DFT results

When Ba2LaMnTe5 in Cmc2_1, no. 36 is calculated with r2SCAN+rVV10, the shortest Mn–Te bond length is 2.65 Å, the shortest La–Te bond length is 3.09 Å and the shortest Ba–Te bond length is 3.46 Å.